DFT results

HSE06-D3(BJ)//r2SCAN+rVV10 predicts that the reaction O-GaMe2* + N2O → O-GaMe(OMe)* + N2 (oxidant's insertion; following O-H* + GaMe3 → O-GaMe2* + CH4; the grafted Ga is bonded to one O and one OH of the surface) on hydroxylated β-Ga2O3(010), with 5.8 terminal OH and 5.8 bridging OH per nm² (1.37 nm² cell) (remark: not checked against measurements) has an adsorption energy before reaction (negative if bound) of -0.30 eV, a reaction energy (from the separated reactants to the separated products) of -2.91 eV, a reaction energy (from the separated reactants to the separated products, at the best site found) of -3.40 eV, a reaction energy (from the separated reactants to the adsorbed products, before desorption) of -3.06 eV and a desorption energy of the gaseous product of 0.15 eV.
r2SCAN+rVV10//rev-vdW-DF2 gives the reaction Mo(NH2)F5* → Mo(HF)(NH)F4* on Mo/N-terminated β-Mo2N(001) (remark: the same calculation in rev-vdW-DF2 missed its lab check; may include the slab's own magnetism; only an estimate, as no saddle converged; further bonds break past the saddle; the top lies below the separated reactants or products) an activation barrier from the adsorbed reactant of 0.94 eV.
r2SCAN gives a Zn atom (bonded to 4 O; 3.75 Å from the defect) at an O vacancy holding one H (charge -1; as H on metal; the missing O was bonded to 2 In and 1 Ga; nearest metals In at 1.9 Å, Ga at 1.9 Å, In at 2.1 Å, Zn at 3.9 Å and Zn at 3.9 Å) in low-density amorphous InGaZnO4 (5.53 g/cm³) (remark: not checked against measurements; a learned potential made the glass; metals trap two of the electrons, and in HSE06 such forms are almost never as stable as charge +1; without the cell's charged background, about 0.2 eV higher per unit of positive charge; with the core hole its sign may differ) an initial-state Zn 1s binding-energy shift (relative to its element's mean in the defect-free film) of 0.11 eV and an initial-state Zn 1s binding-energy shift (relative to the same atom without the defect) of -0.03 eV.
transition-state theory on r2SCAN+rVV10 predicts that the reaction O-H* + Hf(NEtMe)4 → O-Hf(NEtMe)3* + HNEtMe (with further changes of bonds; Hf(NEtMe)4 = tetrakis(ethylmethylamido)hafnium) on amorphous SiO2 with 4.1 OH per 100 Å² of surface (cell footprint 1.45 nm², gas pressure set to 10 Pa) (remark: not checked against measurements; an upper limit; one patch of a glass that a learned potential made; other bonds change too; the slab has a lower form) has a Arrhenius activation energy of desorption of the gaseous product (250 °C) of 1.23 eV, a log10 of the prefactor of desorption of the gaseous product in s⁻¹ (250 °C) of 18.1 and a log10 of the rate constant of desorption of the gaseous product in s⁻¹ (250 °C) of 6.2.